Calculated properties

crystal; system; functional; remark; result
thermal ALD, film: Mo₅Si₃, starting surface: Mo₅Si₃(110), Si-terminated, pulse sequence: MoCl₄, SiCl₄, H₂; doses: 10 Pa for 2 s then 100 Pa for 10 s then 100 Pa for 10 s, with 5 s purges; a mean-field microkinetic model on rev-vdW-DF2 (worse than guessing on published processes); "this model missed its lab check; some by-products' volatility is assumed; self-limited growth, off the film's composition"; "net Mo growth per cycle (400 °C) 1.0 atoms/nm²; net Si growth per cycle (400 °C) 0.00 atoms/nm²"
Mo₂N deposited by thermal ALD (MoBr₄ pulse, then NH₃ pulse) on Mo/N-terminated β-Mo₂N(001); doses: 10 Pa for 2 s then 100 Pa for 10 s, with 5 s purges; a mean-field microkinetic model on RPBE//rev-vdW-DF2 (worse than guessing on published processes); "this model missed its lab check; the model lacks some of a nitride's states, so a lack of growth may be false; growth from the precursor alone may be false; saturation is unsure, as dense layers rebuild the surface; no growth of Mo2N; that may be false, as this functional puts deposition too far uphill"; "net Mo growth per cycle (100 °C) 0.00 atoms/nm²; net N growth per cycle (100 °C) 0.00 atoms/nm²; net Mo growth per cycle (200 °C) 0.00 atoms/nm²; net N growth per cycle (200 °C) 0.00 atoms/nm²; net Mo growth per cycle (300 °C) 0.00 atoms/nm²; net N growth per cycle (300 °C) 0.017 atoms/nm²"